crystal; symmetry; system; experiment; functional; remark; result
Ag3BiTe4; C2/m; -; -; OFR2; -; density of states within about 0.4 eV of the Fermi level 0.422 states/eV per atom
Sn₄MoNb; #140; Al-on-Sn substitution (Al(Sn)), 6.25% Al-doped; -; r²SCAN; -; density of states within about 0.4 eV of the Fermi level 0.573 states/eV per atom
Cr₅V₃; #123; neutral Cr vacancy (Vac(Cr)) (next to 9 Cr and 5 V), calculated in a cell of 32 atoms; -; r2SCAN+rVV10; -; density of states within about 0.4 eV of the Fermi level 0.814 states/eV per atom
Ba2Au4ZnGe3; P-4m2; neutral Zn-on-Au antisite (site 2 of 3), 30-atom cell; -; BEEF-vdW; -; density of states within about 0.4 eV of the Fermi level 0.431 states/eV per atom
Ga₃V₅; #119; neutral Ga vacancy (Vac(Ga)) (next to 2 Ga and 10 V), calculated in a cell of 32 atoms; -; r²SCAN; -; density of states within about 0.4 eV of the Fermi level 0.741 states/eV per atom
HfSc8Ge3N3; Cm; middle pair; -; r²SCAN; -; density of states within about 0.4 eV of the Fermi level 0.587 states/eV per atom
CoNi5S8; F-43m; Se substituting for S (next to 4 Ni), 12.5% Se; -; SCAN+rVV10; -; density of states within about 0.4 eV of the Fermi level 0.538 states/eV per atom
hafnium indium carbide; #160; Nb-on-Hf substitution (Nb(Hf)) (site 1 of 2), 1 out of 14; -; r2SCAN+SOC; -; density of states within about 0.4 eV of the Fermi level 0.296 states/eV per atom
Sc5CuZn4; P4/mmm; -; -; r²SCAN; -; density of states within about 0.4 eV of the Fermi level 0.739 states/eV per atom
Bi₂AgPt; #164; -; -; LDA; -; density of states within about 0.4 eV of the Fermi level 0.389 states/eV per atom
AlZn₃Mg₂; #166; neutral Al-on-Zn antisite defect (Al(Zn)), calculated in a cell of 24 atoms; -; WC; -; density of states within about 0.4 eV of the Fermi level 0.343 states/eV per atom
PtRu₂Co₄Nb₅; #44; -; -; HSE; -; density of states within about 0.4 eV of the Fermi level 0.604 states/eV per atom
CuAgLaGe₂; #119; neutral La self-interstitial (Laᵢ), calculated in a cell of 25 atoms; -; BEEF-vdW; -; density of states within about 0.4 eV of the Fermi level 0.349 states/eV per atom
Sn₂AuCuU₂; #187; -; -; r²SCAN; -; "density of states within about 0.4 eV of the Fermi level 0.881 states/eV per atom; spin polarisation near the Fermi level 43.86 %; largest spin moment on one atom 2.451 μB"
Zr₃N₂S; #194; C-on-S substitution (C(S)), 1 out of 6; -; HSE; -; density of states within about 0.4 eV of the Fermi level 0.272 states/eV per atom
SnHf₄Se₉Te; #8; -; -; LDA; -; density of states within about 0.4 eV of the Fermi level 0.164 states/eV per atom
AlNb₂TaB₈; #191; -; -; r2SCAN+rVV10+SOC; -; density of states within about 0.4 eV of the Fermi level 0.239 states/eV per atom
americium(III) chloride; #176; neutral Cl vacancy (V(Cl)), calculated in a cell of 24 atoms; -; PBEsol+SOC; doubtful; density of states within about 0.4 eV of the Fermi level 1.237 states/eV per atom
Sr2Rh3AgSb4; P-4m2; -; -; HSE; -; "density of states within about 0.4 eV of the Fermi level 0.406 states/eV per atom; shear modulus (Hill average) 26.98 GPa; Young's modulus (Hill average) 73.77 GPa; elastic constant C11 144.4 GPa; elastic constant C12 50.82 GPa; elastic constant C13 77.73 GPa"
MoNbN₂; #51; neutral N vacancy (V(N)) (next to 4 Mo and 2 Nb), calculated in a cell of 32 atoms; -; HSE; -; density of states within about 0.4 eV of the Fermi level 0.339 states/eV per atom
SnRh₃Sr₂; #166; -; -; GGA-PBEsol; -; density of states within about 0.4 eV of the Fermi level 0.664 states/eV per atom
Ru₂Ta; #141; -; -; r2SCAN+SOC; -; density of states within about 0.4 eV of the Fermi level 0.897 states/eV per atom
CuHf₄P; #124; Pd-on-Cu substitution (Pd(Cu)), 1 out of 4; -; GGA-PBEsol; -; density of states within about 0.4 eV of the Fermi level 0.785 states/eV per atom
PtCo; #2; -; PtCo (CuAuI type, P4/mmm): ordered moment = 1.6 μB (for Co, atomically ordered); HISS; -; "density of states within about 0.4 eV of the Fermi level 0.263 states/eV per atom; spin polarisation near the Fermi level -13.10 %; largest spin moment on one atom 2.337 μB"
Ga₄Au₆Sr; #187; -; -; r2SCAN+SOC; -; density of states within about 0.4 eV of the Fermi level 0.320 states/eV per atom
Ga₂Pd₂MgCa; #164; Cu-on-Pd substitution (Cu(Pd)), 1 out of 12; -; GGA-PBEsol; -; density of states within about 0.4 eV of the Fermi level 0.414 states/eV per atom
Al₆GaP₃As₄; #2; -; -; HSEsol; -; density of states within about 0.4 eV of the Fermi level 0.299 states/eV per atom
Mo₆Ti₂CN₃; #5; neutral Mo vacancy (V(Mo)) (next to 3 N), calculated in a cell of 36 atoms; -; HSE; -; density of states within about 0.4 eV of the Fermi level 0.377 states/eV per atom
TaB; Cmcm; Ti substituting for Ta, 1 in 14; -; r²SCAN; -; density of states within about 0.4 eV of the Fermi level 0.185 states/eV per atom
Pd₈As₂P; #2; neutral As vacancy (V(As)), calculated in a cell of 33 atoms; -; GGA-PBEsol; -; density of states within about 0.4 eV of the Fermi level 0.430 states/eV per atom
L12 Pt₃Ti; #221; Be-on-Pt substitution (Be(Pt)), 1 out of 24; -; HSE12s; -; density of states within about 0.4 eV of the Fermi level 0.569 states/eV per atom
Ba2Ga3Si; Fmmm; -; -; vdW-DF3-opt1; -; density of states within about 0.4 eV of the Fermi level 0.516 states/eV per atom